Simulation summary

According to HSE, Ni₂In (space group Fd3̄m) (remark: doubtful: it includes the strain energy of another functional's geometry) has a formation energy per atom of 0.0 eV per atom.